Simulation summary

crystal  space group  system  theory  remark  result
Se3 Sn2  R3̄m  -  vdW-DF-cx  -  density of states within about 0.2 eV of the Fermi level 0.388 states/eV per atom
half-Heusler TaRuSb  -  uniaxial [001] strain of +2.4%  r²SCAN  -  energy relative to the unstrained cell 6.675 meV/atom; uniaxial stress, positive in tension 4.601 GPa
HfZrNiGa3  R3m  -  HSE12s  -  calculated band gap 0.0 eV
Ag1 F6 K2 Rh1  Fm3̄m  -  r²SCAN+D3(BJ)  -  volume 16 Å³ per atom
ordered Na₀.₅Rb₀.₅BiSe₂  C2  lattice fixed to that of NaRbBi₂S₄  HSE06  -  calculated band gap 1.5 eV
L12-ordered Fe₃Pt  -  biaxially strained by -1.5% in the (111) plane  MACE-MPA-0 (machine-learned potential)  -  energy relative to the unstrained cell 6.099 meV/atom; mean in-plane stress, positive in tension -5.161 GPa
MgScSn2  P4/mmm  -  AM05  doubtful  mean Fermi velocity 6.166 10⁵ m/s
Au1 Lu1 Ni4  F4̄3m  lattice fixed to that of HfNi₄Au  r²SCAN  -  density of states within about 0.2 eV of the Fermi level 0.872 states/eV per atom